Simulation summary

Calculations on an ordered alloy with Pb substituting for 1 of 16 Ge atoms in germanium in Fd-3m, cubic (Ge₁₅Pb (F-43m), uncharged cell) with r2SCAN (remark: good to about 1 Å³) yield a ΔV per Pb atom vs. the undoped host of 16.6 Å^3.